DFT results

orthorhombic RhGaSr2O5 [Cmc21, no. 36] was studied in r2SCAN meta-GGA, where its Bader volume averaged over Sr sites equals 15.4 Å³, its Bader volume averaged over Ga sites equals 8.1 Å³, its Bader volume averaged over Rh sites equals 13.0 Å³ and its Bader volume averaged over O sites equals 12.7 Å³.
Within r2SCAN meta-GGA, 121Sb Mössbauer spectroscopy of rhombohedral Pt5Mg4Sb4 [R3m, no. 160] is found to have a mean isomer shift δ with respect to InSb of 0.66 mm/s.
Within r2SCAN meta-GGA, ZrNb2Mo [Immm] is found to have an imaginary part of the interband dielectric function at 3 eV of 20 and an imaginary part of the interband dielectric function at 5 eV of 15.
Within r2SCAN shifted to the HSE06 gap, monoclinic magnesium niobate [C2/m, no. 12] is found to have a refractive index at 589 nm at 3° to the c axis of 1.99, a b-axis refractive index at 589 nm of 2.05 and a n (λ = 589 nm, E nearly ⊥ bc) of 2.21.
Within r2SCAN meta-GGA, tetragonal Ga4PtPd [P4/mmm, no. 123] is found to have a L* value of 86, a CIE a* of 2, a b* coordinate in CIELAB colour space of 26 and a C*_ab of 26.
monoclinic Pt3Pd4 [C2/m, no. 12] was studied in r2SCAN meta-GGA, where its volume per atom equals 15.4 Å3/atom.
Within r2SCAN meta-GGA, BaIr2GeP [I4mm] is found to have a Ge 4p orbital occupancy per atom of 3.1, a germanium 4p band centre (filled states only, Fermi level at zero) of -3.76 eV, a P 3p orbital occupancy per atom of 3.7 and a phosphorus 3p band centre (filled states only, Fermi level at zero) of -5.14 eV.
Within r2SCAN meta-GGA, tetragonal CoTiZr4 [P4/mcc, no. 124] is found to have a width of the energy range where the principal components of Re ε differ in sign of 0.00 eV and a mean imaginary part of the interband dielectric function from 800 to 2500 nm of 59.
tetragonal AlTlLi2Se4 [I-4, no. 82] was studied in r2SCAN+rVV10, where its ab-plane effective electron mass equals 0.32 m_e and its electron effective mass m_e* along the c direction equals 0.57 m_e.
Within r2SCAN+rVV10, Ba2NpSnS6 [P21/c] is found to have a size of the spin moment per neptunium atom with spin-orbit interaction included of 2.73 μB and a net spin moment with SOC of 2.86 μB per formula unit.
tetragonal CuCo2Sc3 [P4/mmm, no. 123] was studied in r2SCAN meta-GGA, where its plasma energy equals 4.58 eV, its root-mean-square Fermi velocity equals 4.83 ×10⁵ m/s, its electrical resistivity times electron MFP equals 12.6 ×10⁻¹⁶ Ω m², its lowest free-carrier plasma energy equals 4.46 eV, its maximum plasma energy ħω_p equals 4.65 eV and its resistivity–mean free path product along the best axis equals 11.9 ×10⁻¹⁶ Ω m².
Ni15CuSb4 [P4/mmm] was studied in r2SCAN meta-GGA, where its net spin moment with SOC equals 1.32 μB per formula unit.